Computed values

compound	case	functional	shortest bond length Mo-Mo [Å]	longest bond length Mo-Mo [Å]	bond length Mo-O (to the adsorbate) [Å]
bare Mo(110) surface	surface Mo atom (bonded to 10 Mo, and to O of the adsorbate; 0.2 Å above the adsorbate-free surface's top heavy atom; one of 3 alike) beside intact adsorbed Hf(OEt)4, at a coverage of 0.65/nm²	r²SCAN+rVV10	2.71	3.22	2.14